Relaxed structures from a DFT study of Hg on Ga's site in InGaAs2 (P-4m2)

They can include metastable forms and reference structures, such as a clean host or a free molecule. Learned potentials proposed many of the starting structures, and made any amorphous part.

A periodic cell (As128Ga63HgIn64, charge -1), relaxed in HSE06:
256
Lattice="-16.6389 0 11.8529 16.6389 0 11.8529 0 16.6389 -11.8529" pbc="T T T"
As 0 14.561 -10.251
Ga 2.079 14.571 -8.875
As -2.098 16.625 -7.543
In -0.003 8.321 -5.925
In -4.159 12.483 -5.925
In -0.001 12.487 -5.918
In 4.16 12.487 -5.918
As 0 6.236 -4.334
As -4.16 10.403 -4.327
As 0 10.397 -4.33
As 4.158 10.397 -4.33
As -8.321 14.561 -4.331
As -4.159 14.562 -4.332
As 0.006 14.561 -4.326
As 4.152 14.561 -4.326
As 8.317 14.562 -4.332
Ga -2.079 6.238 -2.963
Ga -6.24 10.399 -2.963
Ga -2.077 10.4 -2.96
Ga 2.079 10.367 -2.958
Ga 6.235 10.401 -2.96
Ga -10.402 14.561 -2.963
Ga -6.239 14.563 -2.966
Ga -2.074 14.566 -2.963
Ga 6.232 14.566 -2.963
Ga 10.398 14.563 -2.966
Ga 2.079 14.513 -2.929
As -2.079 8.318 -1.594
As 2.079 8.295 -1.592
As 2.079 12.425 -1.588
As -6.236 12.48 -1.599
As -2.077 12.481 -1.594
As 6.236 12.481 -1.594
As 2.079 16.514 -1.535
In 0 0.002 0.008
In -4.162 4.162 -0.001
In 0 4.158 0.008
In 4.159 4.158 0.008
In -4.165 8.324 -0.007
In 0 8.313 0.005
In 4.159 8.313 0.005
In -12.48 12.485 0.004
In -8.315 12.474 -0.007
In -4.157 12.48 -0.001
In 0.001 12.474 0.006
In 4.158 12.474 0.006
In 8.315 12.48 -0.001
In -8.319 16.637 -0.001
In 0.004 16.606 0.006
In 4.154 16.607 0.006
In 12.477 16.637 -0.001
As -4.167 2.08 1.59
As 0 2.08 1.604
As 4.158 2.08 1.604
As -8.322 6.239 1.594
As -4.17 6.247 1.586
As -0.001 6.237 1.602
As 4.159 6.237 1.602
As 8.328 6.247 1.586
As -12.478 10.406 1.6
As -8.32 10.399 1.595
As -4.161 10.4 1.595
As -0.002 10.393 1.6
As 4.16 10.393 1.6
As 8.319 10.4 1.595
As 12.478 10.399 1.595
As -0.015 14.541 1.617
As 4.173 14.541 1.617
As -12.48 14.561 1.601
As -8.311 14.552 1.585
As -4.158 14.559 1.594
As 8.317 14.56 1.594
As 12.469 14.552 1.585
Ga -2.089 2.08 2.962
Ga 2.079 2.08 2.983
Ga -6.246 6.241 2.96
Ga -2.094 6.245 2.952
Ga 2.079 6.227 2.979
Ga 6.252 6.245 2.952
Ga -10.395 6.253 2.975
Ga -14.56 10.408 2.969
Ga -10.399 10.405 2.967
Ga -6.24 10.399 2.964
Ga -2.082 10.394 2.968
Ga 2.079 10.391 2.969
Ga 6.24 10.394 2.967
Ga 10.399 10.399 2.964
Ga 14.557 10.405 2.967
Ga -2.086 14.546 2.975
Ga 6.244 14.546 2.975
Ga -10.387 14.554 2.952
Ga -6.235 14.558 2.96
Ga 2.079 14.551 2.965
Ga 10.393 14.558 2.96
Ga 14.545 14.554 2.952
As -6.247 4.161 4.327
As -2.098 4.174 4.31
As 6.256 4.174 4.309
As -10.393 8.329 4.341
As -6.24 8.32 4.332
As -2.08 8.317 4.333
As 2.079 8.315 4.339
As 6.239 8.317 4.333
As 10.398 8.32 4.332
As -14.56 12.484 4.338
As -10.4 12.481 4.333
As -6.241 12.479 4.332
As -2.088 12.47 4.342
As 2.079 12.473 4.337
As 6.247 12.47 4.342
As 10.399 12.479 4.332
As 14.559 12.481 4.333
As -10.382 16.625 4.309
As 2.079 0.003 4.354
As 2.079 4.157 4.354
In -4.165 0.001 5.921
In -0.033 0.005 5.921
In 4.192 0.005 5.921
In -8.327 4.16 5.922
In -4.165 4.158 5.921
In -0.033 4.155 5.921
In 4.191 4.154 5.921
In 8.324 4.158 5.921
In -12.478 8.321 5.928
In -8.315 8.324 5.934
In -4.159 8.316 5.928
In -0.002 8.311 5.935
In 4.16 8.311 5.935
In 8.318 8.316 5.928
In 12.474 8.324 5.934
In -8.321 12.483 5.928
In -4.165 12.475 5.934
In -0.002 12.478 5.928
In 4.161 12.478 5.928
In 8.324 12.475 5.934
As -12.487 2.08 7.517
As -8.344 2.08 7.519
As -4.214 2.08 7.515
As -0.125 2.08 7.461
As 4.283 2.08 7.462
As 8.373 2.08 7.515
As 12.503 2.08 7.519
As -12.481 6.236 7.519
As -8.322 6.238 7.521
As -4.159 6.237 7.521
As 0.006 6.237 7.527
As 4.152 6.237 7.527
As 8.317 6.237 7.521
As 12.48 6.238 7.521
As -8.321 10.403 7.526
As -4.16 10.396 7.526
As 0 10.402 7.523
As 4.158 10.402 7.523
As 8.318 10.396 7.526
As -4.159 14.561 7.521
As 0 14.563 7.52
As 4.158 14.563 7.52
Ga -14.56 2.08 8.89
Ga -10.415 2.08 8.89
Ga -6.272 2.08 8.885
Ga -2.126 2.08 8.855
Hg 2.078 2.079 8.89
Ga 6.284 2.08 8.855
Ga 10.43 2.08 8.885
Ga -14.56 6.225 8.89
Ga -10.402 6.238 8.89
Ga -6.239 6.236 8.887
Ga -2.074 6.233 8.89
Ga 6.232 6.233 8.89
Ga 10.398 6.236 8.887
Ga 2.079 6.285 8.924
Ga -6.24 10.4 8.89
Ga -2.077 10.398 8.893
Ga 2.079 10.431 8.895
Ga 6.235 10.398 8.893
Ga -2.078 14.561 8.89
Ga 2.079 14.574 8.89
As -10.404 0.001 10.26
As -6.243 0.001 10.257
As -2.078 0.007 10.253
As 6.237 0.007 10.253
As 10.401 0.001 10.257
As -14.56 4.153 10.263
As -10.404 4.159 10.261
As -6.243 4.159 10.257
As -2.078 4.153 10.253
As 6.237 4.153 10.253
As 10.401 4.159 10.257
As 14.562 4.159 10.261
As 2.079 4.283 10.318
As -10.402 8.318 10.259
As -6.237 8.319 10.254
As -2.078 8.318 10.258
As 6.236 8.318 10.258
As 10.395 8.319 10.254
As 2.079 8.373 10.265
As -6.244 12.48 10.254
As -2.079 12.481 10.259
As 2.079 12.503 10.261
As 6.238 12.48 10.259
In -4.152 -0.001 11.845
In 8.311 -0.001 11.845
In -4.152 4.161 11.844
In 8.311 4.161 11.844
In -8.316 8.325 11.846
In -4.165 12.474 11.846
In -12.48 0.002 11.861
In -8.319 4.162 11.852
In 0.004 4.192 11.858
In 4.154 4.192 11.858
In -4.157 8.319 11.852
In 0.001 8.324 11.859
In 4.158 8.324 11.859
In 8.315 8.318 11.852
In 0 12.486 11.857
As -8.314 2.08 13.443
As -4.155 2.08 13.441
As 0.002 2.08 13.426
As 4.156 2.08 13.426
As 8.314 2.08 13.441
As -4.158 6.239 13.447
As -0.015 6.257 13.47
As 4.173 6.257 13.47
As -0.002 10.406 13.453
Ga -10.391 2.08 14.815
Ga -6.232 2.08 14.811
Ga -2.068 2.08 14.801
Ga 2.079 2.08 14.797
Ga 6.226 2.08 14.801
Ga 10.39 2.08 14.811
Ga -6.235 6.241 14.813
Ga 2.079 6.248 14.818
Ga -2.086 6.253 14.828
As -6.234 -0.001 16.18
As -2.078 0 16.178
As 2.079 0.001 16.176
As 6.237 0 16.178
As 10.392 -0.001 16.18
As -6.234 4.161 16.18
As -2.078 4.16 16.178
As 2.079 4.159 16.176
As 6.237 4.16 16.178
As -2.088 8.329 16.194
As 2.079 8.326 16.19
In -8.315 0.001 17.774
In -4.154 0 17.775
In 0.001 0.001 17.772
In 4.157 0.001 17.772
In 8.313 0 17.775
In -4.154 4.16 17.775
In 0.001 4.159 17.772
In 4.157 4.159 17.772
As 0.006 2.08 19.37
Ga -2.066 2.08 20.743
As -2.077 0.001 22.113
As 2.079 0.007 22.116

A periodic cell (As128Ga63HgIn64, charge -1), relaxed in DD-r2SCAN (8% exact exchange):
256
Lattice="-16.578 0 11.8196 16.578 0 11.8196 0 16.578 -11.8196" pbc="T T T"
As 0 14.508 -10.219
Ga 2.072 14.518 -8.849
As -2.09 16.563 -7.527
In -0.003 8.29 -5.908
In -4.144 12.437 -5.908
In -0.001 12.441 -5.901
In 4.145 12.441 -5.901
As 0 6.213 -4.318
As -4.145 10.365 -4.311
As 0 10.358 -4.315
As 4.143 10.358 -4.315
As -8.291 14.507 -4.316
As -4.143 14.509 -4.316
As 0.007 14.508 -4.31
As 4.137 14.508 -4.31
As 8.287 14.509 -4.316
Ga -2.071 6.215 -2.955
Ga 2.072 10.328 -2.95
Ga -6.217 10.361 -2.955
Ga -2.069 10.362 -2.952
Ga 6.212 10.362 -2.952
Ga -10.364 14.508 -2.955
Ga -6.216 14.51 -2.958
Ga -2.066 14.512 -2.955
Ga 6.209 14.512 -2.955
Ga 10.359 14.51 -2.958
Ga 2.072 14.457 -2.92
As -2.071 8.288 -1.594
As 2.072 8.264 -1.591
As -6.213 12.434 -1.598
As -2.07 12.435 -1.594
As 2.072 12.377 -1.587
As 6.213 12.435 -1.594
As 2.072 16.448 -1.532
In 0 0.002 0.008
In -4.146 4.146 -0.001
In 0 4.143 0.008
In 4.143 4.143 0.008
In -4.15 8.294 -0.007
In 0 8.283 0.004
In 4.144 8.283 0.005
In -12.434 12.439 0.005
In -8.285 12.428 -0.007
In -4.141 12.435 -0.001
In 0.001 12.429 0.007
In 4.142 12.429 0.007
In 8.285 12.435 -0.001
In 0.003 16.546 0.006
In 4.14 16.546 0.006
In -8.288 16.576 -0.001
In 12.432 16.576 -0.001
As -4.151 2.072 1.589
As 0 2.072 1.603
As 4.143 2.072 1.603
As -8.292 6.216 1.593
As -4.155 6.225 1.584
As 0 6.215 1.601
As 4.144 6.215 1.601
As 8.298 6.225 1.584
As -12.433 10.367 1.599
As -8.289 10.36 1.594
As -4.145 10.362 1.594
As -0.002 10.355 1.599
As 4.145 10.355 1.599
As 8.289 10.362 1.594
As 12.433 10.36 1.594
As -12.434 14.508 1.601
As -8.28 14.498 1.584
As -4.143 14.506 1.593
As -0.015 14.489 1.617
As 4.158 14.489 1.617
As 8.286 14.506 1.593
As 12.423 14.498 1.584
Ga -2.086 6.222 2.943
Ga 6.23 6.222 2.943
Ga -10.348 14.5 2.943
Ga 14.492 14.5 2.943
Ga -2.081 2.072 2.954
Ga 2.072 2.072 2.975
Ga -10.356 6.23 2.967
Ga -6.223 6.218 2.951
Ga 2.072 6.205 2.97
Ga -14.506 10.369 2.961
Ga -10.36 10.366 2.959
Ga -6.217 10.361 2.955
Ga -2.074 10.356 2.959
Ga 2.072 10.353 2.961
Ga 6.218 10.356 2.959
Ga 10.361 10.361 2.955
Ga 14.504 10.366 2.959
Ga -6.212 14.504 2.951
Ga -2.078 14.492 2.967
Ga 2.072 14.497 2.957
Ga 6.222 14.492 2.967
Ga 10.355 14.504 2.951
As 2.072 0.003 4.338
As -6.224 4.146 4.311
As 2.072 4.141 4.338
As -2.09 4.159 4.293
As 6.233 4.159 4.293
As -10.354 8.298 4.326
As -6.216 8.289 4.317
As -2.072 8.287 4.317
As 2.072 8.284 4.322
As 6.216 8.287 4.317
As 10.36 8.289 4.317
As -14.506 12.438 4.322
As -10.362 12.436 4.317
As -6.218 12.433 4.317
As -2.081 12.424 4.326
As 2.072 12.427 4.321
As 6.224 12.424 4.326
As 10.361 12.433 4.317
As 14.505 12.436 4.317
As -10.345 16.563 4.293
In -4.149 0.001 5.904
In -0.032 0.004 5.905
In 4.176 0.004 5.905
In -8.295 4.144 5.906
In -4.149 4.143 5.904
In -0.032 4.14 5.905
In 4.176 4.14 5.905
In 8.293 4.143 5.904
In -12.432 8.29 5.912
In -8.284 8.294 5.917
In -4.144 8.285 5.911
In -0.001 8.281 5.918
In 4.145 8.281 5.918
In 8.287 8.285 5.911
In 12.428 8.294 5.917
In -8.291 12.437 5.911
In -4.15 12.429 5.917
In -0.003 12.432 5.912
In 4.146 12.432 5.912
In 8.294 12.429 5.917
As -0.131 2.072 7.442
As 4.274 2.072 7.442
As -12.441 2.072 7.5
As -8.315 2.072 7.501
As -4.201 2.072 7.497
As 8.345 2.072 7.497
As 12.458 2.072 7.501
As -12.435 6.213 7.502
As -8.291 6.215 7.504
As -4.143 6.214 7.504
As 0.007 6.215 7.51
As 4.137 6.215 7.51
As 8.287 6.213 7.504
As 12.434 6.215 7.504
As -8.29 10.365 7.509
As -4.145 10.357 7.509
As 0 10.364 7.505
As 4.143 10.364 7.505
As 8.288 10.357 7.509
As -4.144 14.507 7.504
As 0 14.509 7.502
As 4.143 14.509 7.502
Ga -2.122 2.072 8.831
Ga 6.265 2.072 8.831
Ga -14.506 2.072 8.865
Ga -10.377 2.072 8.865
Ga -6.251 2.072 8.86
Hg 2.072 2.072 8.865
Ga 10.394 2.072 8.86
Ga -14.506 6.202 8.865
Ga -10.364 6.215 8.865
Ga -6.216 6.213 8.862
Ga -2.066 6.21 8.865
Ga 6.209 6.21 8.865
Ga 10.359 6.213 8.862
Ga 2.072 6.266 8.899
Ga -6.217 10.361 8.865
Ga -2.069 10.36 8.868
Ga 2.072 10.394 8.869
Ga 6.212 10.36 8.868
Ga -2.071 14.508 8.865
Ga 2.072 14.521 8.865
As -10.366 0.001 10.228
As -6.22 0.001 10.225
As -2.071 0.007 10.22
As 6.214 0.007 10.22
As 10.363 0.001 10.225
As -14.506 4.137 10.23
As -10.366 4.144 10.228
As -6.22 4.143 10.225
As -2.071 4.137 10.22
As 6.214 4.137 10.22
As 10.363 4.143 10.225
As 14.509 4.144 10.228
As -10.363 8.288 10.226
As -6.213 8.288 10.221
As -2.07 8.287 10.226
As 2.072 8.345 10.232
As 6.213 8.287 10.226
As 10.357 8.288 10.221
As -6.221 12.434 10.221
As -2.071 12.435 10.226
As 6.215 12.435 10.226
As 2.072 12.458 10.229
As 2.072 4.275 10.288
In -12.435 0.002 11.827
In -4.137 -0.001 11.812
In 8.28 -0.001 11.812
In -8.288 4.146 11.818
In -4.137 4.145 11.811
In 8.28 4.145 11.811
In 0.004 4.176 11.825
In 4.14 4.176 11.825
In -8.285 8.294 11.812
In -4.141 8.288 11.819
In 0.001 8.293 11.826
In 4.142 8.293 11.826
In 8.285 8.288 11.819
In -4.15 12.428 11.813
In 0 12.439 11.824
As -8.283 2.072 13.409
As -4.14 2.072 13.408
As 0.003 2.072 13.392
As 4.141 2.072 13.392
As 8.284 2.072 13.407
As -4.143 6.216 13.413
As -0.015 6.234 13.437
As 4.158 6.234 13.437
As -0.002 10.367 13.419
Ga -10.353 2.072 14.773
Ga -6.209 2.072 14.769
Ga -2.061 2.072 14.76
Ga 2.072 2.072 14.755
Ga 6.204 2.072 14.76
Ga 10.353 2.072 14.769
Ga -6.212 6.218 14.771
Ga -2.078 6.23 14.787
Ga 2.072 6.225 14.776
As -6.211 -0.002 16.131
As -2.071 0 16.129
As 2.072 0.001 16.127
As 6.214 0 16.129
As 10.354 -0.002 16.13
As -6.211 4.146 16.131
As -2.071 4.144 16.129
As 2.072 4.143 16.127
As 6.214 4.144 16.129
As -2.081 8.298 16.146
As 2.072 8.295 16.141
In -8.285 0.001 17.723
In -4.139 0 17.725
In 0.001 0 17.722
In 4.142 0 17.722
In 8.282 0 17.725
In -4.139 4.144 17.725
In 0.001 4.144 17.722
In 4.142 4.144 17.722
As 0.007 2.072 19.319
Ga -2.058 2.072 20.685
As -2.069 0.001 22.048
As 2.072 0.007 22.05

A periodic cell (As128Ga63HgIn64, charge -1), relaxed in r2SCAN:
256
Lattice="-16.6121 0 11.8449 16.6121 0 11.8449 0 16.6121 -11.8449" pbc="T T T"
As 0 14.538 -10.24
Ga 2.076 14.548 -8.868
As -2.094 16.598 -7.544
In -0.003 8.307 -5.921
In -4.152 12.463 -5.921
In -0.001 12.467 -5.914
In 4.153 12.467 -5.914
As 0 6.226 -4.326
As -4.153 10.387 -4.319
As 0.001 10.38 -4.323
As 4.151 10.38 -4.323
As -8.308 14.537 -4.324
As -4.152 14.539 -4.324
As 0.007 14.538 -4.318
As 4.145 14.538 -4.318
As 8.304 14.539 -4.324
Ga -2.075 6.228 -2.961
Ga 2.076 10.348 -2.956
Ga -6.23 10.383 -2.961
Ga -2.073 10.384 -2.958
Ga 6.225 10.384 -2.958
Ga -10.385 14.538 -2.961
Ga -6.229 14.54 -2.964
Ga -2.07 14.542 -2.961
Ga 6.222 14.542 -2.961
Ga 10.381 14.54 -2.964
Ga 2.076 14.485 -2.926
As -2.076 8.305 -1.598
As 2.076 8.28 -1.595
As 2.076 12.402 -1.592
As -6.226 12.46 -1.603
As -2.074 12.461 -1.598
As 6.226 12.461 -1.598
As 2.076 16.48 -1.537
In 0 0.002 0.008
In -4.155 4.155 -0.002
In 0 4.151 0.008
In 4.152 4.151 0.008
In -4.159 8.311 -0.007
In 0 8.3 0.005
In 4.152 8.3 0.005
In -12.46 12.465 0.005
In -8.301 12.454 -0.007
In -4.15 12.46 -0.001
In 0.001 12.454 0.007
In 4.151 12.454 0.007
In 8.302 12.461 -0.001
In -8.305 16.61 -0.001
In 0.004 16.579 0.006
In 4.148 16.58 0.006
In 12.457 16.61 -0.001
As -4.16 2.077 1.594
As 0 2.077 1.607
As 4.151 2.076 1.608
As -8.309 6.229 1.597
As -4.164 6.238 1.589
As -0.001 6.227 1.605
As 4.152 6.227 1.606
As 8.315 6.238 1.589
As -12.458 10.389 1.604
As -8.306 10.382 1.598
As -4.154 10.383 1.598
As -0.002 10.376 1.604
As 4.154 10.376 1.604
As 8.306 10.383 1.598
As 12.458 10.382 1.598
As -12.46 14.538 1.605
As -8.297 14.527 1.589
As -4.151 14.536 1.598
As -0.015 14.518 1.622
As 4.167 14.518 1.622
As 8.303 14.536 1.598
As 12.449 14.528 1.589
Ga -2.091 6.235 2.949
Ga 6.242 6.235 2.95
Ga -10.369 14.53 2.949
Ga 14.521 14.53 2.949
Ga -2.086 2.077 2.96
Ga 2.076 2.076 2.981
Ga -10.378 6.243 2.973
Ga -6.236 6.231 2.958
Ga 2.076 6.217 2.977
Ga -14.536 10.391 2.967
Ga -10.381 10.388 2.965
Ga -6.23 10.382 2.961
Ga -2.079 10.377 2.965
Ga 2.076 10.374 2.967
Ga 6.23 10.377 2.965
Ga 10.382 10.383 2.961
Ga 14.533 10.388 2.965
Ga -6.225 14.534 2.958
Ga -2.082 14.522 2.974
Ga 2.076 14.527 2.963
Ga 6.235 14.522 2.974
Ga 10.377 14.534 2.958
As 2.076 0.003 4.347
As 2.076 4.149 4.347
As -6.237 4.155 4.319
As -2.095 4.168 4.301
As 6.246 4.167 4.301
As -10.375 8.316 4.334
As -6.229 8.306 4.325
As -2.077 8.304 4.326
As 2.076 8.301 4.331
As 6.228 8.304 4.325
As 10.381 8.306 4.325
As -2.085 12.449 4.334
As 6.237 12.449 4.334
As -14.536 12.464 4.331
As -10.383 12.461 4.325
As -6.231 12.459 4.325
As 2.076 12.452 4.329
As 10.383 12.459 4.325
As 14.536 12.462 4.325
As -10.366 16.597 4.301
In -4.158 0.001 5.916
In -0.033 0.004 5.917
In 4.185 0.004 5.917
In -0.033 4.149 5.917
In 4.185 4.149 5.917
In -8.313 4.153 5.918
In -4.158 4.152 5.917
In 8.31 4.152 5.916
In -12.457 8.307 5.924
In -8.301 8.311 5.93
In -4.152 8.302 5.924
In -0.002 8.298 5.932
In 4.153 8.298 5.931
In 8.304 8.303 5.924
In 12.453 8.311 5.93
In -8.308 12.463 5.924
In -4.159 12.454 5.93
In -0.003 12.458 5.924
In 4.155 12.458 5.924
In 8.311 12.454 5.93
As -12.467 2.076 7.517
As -8.332 2.077 7.518
As -4.211 2.077 7.515
As -0.132 2.076 7.46
As 4.284 2.076 7.46
As 8.363 2.076 7.514
As 12.484 2.076 7.518
As -12.461 6.226 7.519
As -8.308 6.228 7.521
As -4.152 6.226 7.521
As 0.007 6.227 7.528
As 4.145 6.227 7.527
As 8.304 6.226 7.521
As 12.46 6.228 7.521
As -8.307 10.386 7.526
As -4.153 10.378 7.526
As 0 10.385 7.522
As 4.151 10.385 7.522
As 8.305 10.379 7.526
As -4.152 14.537 7.521
As 0 14.539 7.519
As 4.152 14.539 7.519
Ga -2.128 2.076 8.849
Ga 6.279 2.076 8.849
Ga -14.536 2.076 8.884
Ga -10.399 2.077 8.884
Ga -6.264 2.077 8.879
Hg 2.076 2.076 8.884
Ga 10.416 2.077 8.879
Ga -14.536 6.214 8.884
Ga -10.385 6.227 8.884
Ga -6.229 6.226 8.881
Ga -2.07 6.223 8.884
Ga 6.222 6.223 8.884
Ga 10.381 6.226 8.881
Ga 2.076 6.28 8.919
Ga -6.23 10.383 8.884
Ga -2.073 10.381 8.887
Ga 2.076 10.416 8.889
Ga 6.225 10.381 8.887
Ga -2.075 14.538 8.884
Ga 2.076 14.551 8.884
As -10.387 0.001 10.249
As -6.233 0.001 10.246
As -2.075 0.007 10.241
As 6.227 0.007 10.24
As 10.385 0.001 10.245
As -2.075 4.145 10.241
As 6.227 4.145 10.24
As -10.387 4.152 10.249
As -6.233 4.152 10.246
As 10.385 4.152 10.245
As 14.539 4.152 10.249
As -10.385 8.305 10.247
As -6.226 8.306 10.242
As -2.074 8.304 10.247
As 6.226 8.304 10.247
As 10.378 8.306 10.242
As -6.234 12.46 10.242
As -2.076 12.46 10.247
As 2.076 12.485 10.25
As 6.228 12.46 10.247
As -14.536 4.146 10.251
As 2.076 4.284 10.308
As 2.076 8.363 10.254
In -4.145 -0.001 11.837
In 8.297 -0.001 11.836
In -8.306 4.155 11.844
In -4.145 4.154 11.837
In 8.297 4.154 11.836
In -8.302 8.311 11.838
In -4.15 8.305 11.844
In 8.302 8.305 11.844
In -4.159 12.454 11.838
In 0 12.465 11.85
In -12.46 0.002 11.853
In 0.004 4.185 11.851
In 4.148 4.185 11.85
In 0.001 8.31 11.852
In 4.151 8.31 11.851
As -8.3 2.076 13.439
As -4.149 2.076 13.437
As 0.003 2.076 13.421
As 4.149 2.076 13.421
As 8.301 2.077 13.437
As -4.151 6.229 13.443
As -0.002 10.389 13.449
As -0.015 6.247 13.467
As 4.167 6.247 13.466
Ga -10.375 2.076 14.805
Ga -6.222 2.076 14.801
Ga -2.065 2.076 14.791
Ga 2.076 2.076 14.787
Ga 6.217 2.076 14.791
Ga 10.374 2.077 14.801
Ga -6.225 6.231 14.802
Ga -2.083 6.243 14.818
Ga 2.076 6.238 14.808
As -6.224 -0.002 16.164
As -2.075 0 16.162
As 2.076 0.001 16.16
As 6.227 0 16.162
As 10.376 -0.001 16.164
As -6.224 4.154 16.164
As -2.075 4.153 16.162
As 2.076 4.152 16.16
As 6.227 4.153 16.162
As -2.085 8.316 16.179
As 2.076 8.312 16.174
In -8.302 0.001 17.761
In -4.147 0 17.763
In 0.001 0 17.76
In 4.151 0 17.76
In 8.299 0 17.763
In -4.147 4.153 17.763
In 0.001 4.152 17.76
In 4.151 4.152 17.76
As 0.007 2.076 19.361
Ga -2.062 2.076 20.728
As -2.073 0.001 22.094
As 2.076 0.007 22.096
